Computed values

We ran SevenNet-l3i5 (machine-learned potential) on the (11-20) facet of CuPt-ordered AsIn2P [R3m] (8.5 Å thick film) and found that its surface energy is 0.49 J/m².
We ran DFT-PBE on the (100) facet of As2Ga2In3P3 [Imm2] (8.3 Å thick film) and found that its surface energy is 0.52 J/m².
We ran DFT (LDA) on the (100) facet of HfSi2Ti [Pmn2_1] (7.4 Å thick film) (remark: doubtful: it includes the strain energy of another functional's geometry) and found that its surface energy is 2.23 J/m².
When the (11-20) facet of GeMgN2 [P3m1] (4.8 Å thick film) is calculated with PBE+D3 (remark: doubtful: it includes the strain energy of another functional's geometry), the surface energy is 1.57 J/m².
When the (100) facet of AgTe2Y [P-42_1m] (6.9 Å thick film) is calculated with MACE-MPA-0 (machine-learned potential), the surface energy is 0.30 J/m².
We ran WC on the (110) facet of W (4.5 Å thick film) (remark: doubtful: it includes the strain energy of another functional's geometry) and found that its surface energy is 3.38 J/m². In the lab, W (Im-3m) shows a mean surface energy of 2.8 J/m² (solid-vapor surface).
When the (11-20) facet of MoRu [P-6m2] (5.5 Å thick film) is calculated with DFT-PBEsol, the surface energy is 3.03 J/m².
When the (100) facet of As2In2MoW [C2/m] (4.7 Å thick film) is calculated with PET-OMat-S (machine-learned potential), the surface energy is 0.56 J/m².